DFT results

[r²SCAN] ZrTi3Si8 [C222, #21]: density of states within about 0.4 eV of the Fermi energy = 0.329 states/eV per atom
[PBEsol] 3R-CaSi2, -1.2% biaxial strain in the (0001) plane (remark: doubtful): density of states within about 0.4 eV of the Fermi energy = 0.230 states/eV per atom
[TPSS] L10 CoNi, iron incorporated on the nickel sublattice, 25% Fe doping: density of states within about 0.4 eV of the Fermi energy = 0.993 states/eV per atom, DOS spin polarization near EF = -64.15 %, M_tot per cell = 10.99 μ_B, largest on-site spin moment = 2.581 μ_B
[PBEsol] CoNiCu4 [R-3m, #166], neutral antisite cobalt on the nickel sublattice, simulation box of 24 atoms: density of states within about 0.4 eV of the Fermi energy = 1.117 states/eV per atom, DOS spin polarization near EF = -53.86 %, M_tot per cell = 7.554 μ_B, largest on-site spin moment = 1.427 μ_B
[PBE+D3(BJ)] MoTaSTe3 [P3m1], Bi substituting for Te (site 3 of 3), 16.7% Bi (remark: doubtful): density of states within about 0.4 eV of the Fermi energy = 0.620 states/eV per atom
[PBE] ZnPb [Pm-3m] (remark: doubtful): density of states within about 0.4 eV of the Fermi energy = 0.467 states/eV per atom
[PBE] CaF2-type CoSi2, palladium incorporated on the cobalt sublattice, 25% Pd doping: density of states within about 0.4 eV of the Fermi energy = 0.331 states/eV per atom
[r2SCAN+rVV10] Pd2In2Bi [P3m1], Pb substituting for In (site 4 of 4), 25% Pb: density of states within about 0.4 eV of the Fermi energy = 0.423 states/eV per atom
[PBE] ThCr2Si2-type BaRu2As2, germanium incorporated on the arsenic sublattice, 1 of 10 replaced: density of states within about 0.4 eV of the Fermi energy = 0.420 states/eV per atom
[PBE] Sn2CGe [Cm, #8]: density of states within about 0.4 eV of the Fermi energy = 0.134 states/eV per atom
[r²SCAN] Hf2Ta3NbC6 [Pm, #6], boron incorporated on the carbon sublattice (site 2 of 6), 1 of 12 replaced: density of states within about 0.4 eV of the Fermi energy = 0.260 states/eV per atom
[WC] Ti2HfVGe4Si4 [C222, #21]: density of states within about 0.4 eV of the Fermi energy = 0.321 states/eV per atom
[PBEsol] Al2Cu [P-3m1], Sn substituting for Al, under +2% of biaxial strain in the (0001) plane ({111} on the underlying cubic axes), 1 in 18: density of states within about 0.4 eV of the Fermi energy = 0.286 states/eV per atom
[PBE] VMoN2 [P63/mmc], neutral Mo vacancy, 32-atom cell: density of states within about 0.4 eV of the Fermi energy = 0.491 states/eV per atom
[optB88-vdW] jacutingaite (Pt2HgSe3), antimony incorporated on the mercury sublattice, 25% Sb doping: density of states within about 0.4 eV of the Fermi energy = 0.220 states/eV per atom
[PBEsol] cubic V3Si: density of states within about 0.4 eV of the Fermi energy = 1.252 states/eV per atom
[r²SCAN] TiSn3S4Te2Se2 [Cm]: density of states within about 0.4 eV of the Fermi energy = 0.241 states/eV per atom
[r2SCAN+SOC] Ti2AuCuSi4 [P-4m2, #115], tantalum incorporated on the titanium sublattice, 1 of 8 replaced: density of states within about 0.4 eV of the Fermi energy = 0.380 states/eV per atom
[PBE] LiPd2Sb [Fm-3m]: density of states within about 0.4 eV of the Fermi energy = 0.439 states/eV per atom
[PBEsol] In4O3Te3 [P1, #1], neutral oxygen monovacancy (site 3 of 3), simulation box of 30 atoms (remark: doubtful: it relaxed to a cell whose proportions differ from the given one's by over 8%): density of states within about 0.4 eV of the Fermi energy = 0.227 states/eV per atom
[r2SCAN+rVV10] Sn2SSeTe2 [P3m1]: density of states within about 0.4 eV of the Fermi energy = 0.304 states/eV per atom
[PBEsol] FeNiB2 [Amm2, #38], cobalt incorporated on the nickel sublattice, 1 of 6 replaced: density of states within about 0.4 eV of the Fermi energy = 0.467 states/eV per atom, DOS spin polarization near EF = -7.38 %, M_tot per cell = 5.927 μ_B, largest on-site spin moment = 1.089 μ_B
[LAK] AlIn2GaTe3Se [Immm, #71]: density of states within about 0.4 eV of the Fermi energy = 0.353 states/eV per atom
[PBEsol] Ta5Si3 [Fmmm, #69], germanium incorporated on the silicon sublattice (9-fold site), 1 of 12 replaced: density of states within about 0.4 eV of the Fermi energy = 0.349 states/eV per atom